Simulation summary

| Crystal | Symmetry | Case | Functional | Remark | Result |
|---|---|---|---|---|---|
| In₄AlAs₄Sb | Imm2 | - | SevenNet-l3i5 (machine-learned potential) | - | elastic Debye temperature 214.4 K |
| AgSb2Br12 | P-1 | +1.2% biaxial strain in the (001) plane | HISS | - | density of states within about 0.4 eV of the Fermi level 0.190 states/eV per atom |
| tantalum(V) oxide | C2/m | uniaxial [100] strain of +2.4%, laterally clamped | SevenNet-l3i5 (machine-learned potential) | - | energy relative to the unstrained cell 5.227 meV/atom; uniaxial stress, positive in tension 3.722 GPa |
| Fe₆GaGe | P-6m2 | (0001)-plane biaxial strain: -1% | r2SCAN | - | net magnetic moment 1.9 μB per atom |
| HfZrIn6 | I4mm | - | r2SCAN | - | density of states within about 0.4 eV of the Fermi level 0.289 states/eV per atom; energy relative to the P4/nmm order -0.272 meV/atom |
| Pd₅AuCu₈ | Amm2 | P = 5 GPa | r2SCAN | - | density of states within about 0.4 eV of the Fermi level 0.369 states/eV per atom |
| Sr₅Cd | P4/mmm | - | LDA | - | density of states within about 0.2 eV of the Fermi level 0.989 states/eV per atom |
| CoPtPdSi₃ | P4mm | - | LDA | - | volume 13 Å³ per atom |
| Fe₃CoMn₂ | C2/m | (001)-plane biaxial strain: -1.6% | PBEsol | doubtful | longest distance from Fe to its first shell of neighbours 2.475 Å; strain normal to the (001) plane 1.167 % |
| GaBN2 | P3m1 | +1% biaxial strain in the (0001) plane | HSE06 | - | computed smallest direct gap 4.812 eV; hole mass (harmonic mean over directions) 0.685 m_e |
| silver indium disulfide | R-3m | P = 8 GPa | HSE06 | - | change in volume -8.531 % |
| CrSiSe3 | R-3 | - | mBJ | - | computed band gap 1.6 eV |